Simulation summary

hydroxylated α-cristobalite SiO2(101) with 4.9 single silanols per nm², reaction O-Fe(acac)2* + H2O → O-Fe(OH)(acac)* + Hacac (co-reactant's ligand exchange; following O-H* + Fe(acac)3 → O-Fe(acac)2* + Hacac; the grafted Fe is bonded to one O of the surface), in-plane supercell area 1.63 nm² by transition-state theory on r2SCAN+rVV10 (remark: this method missed its lab check on barriers; a higher saddle may lie on the way; a lower path may exist; the products lie above the transition state) → common logarithm of the barrier-crossing frequency per free site, in s⁻¹, from the gas at 1 Torr and 100 °C 0.7, common logarithm of the barrier-crossing frequency per free site, in s⁻¹, from the gas at 1 Torr and 200 °C 0.8, common logarithm of the barrier-crossing frequency per free site, in s⁻¹, from the gas at 1 Torr and 300 °C 0.9, common logarithm of the barrier-crossing frequency per free site, in s⁻¹, from the gas at 1 Torr and 400 °C 0.9, log k (base 10, s⁻¹) referenced to the adsorbed state, T = 100 °C 1.3, log k (base 10, s⁻¹) referenced to the adsorbed state, T = 200 °C 3.6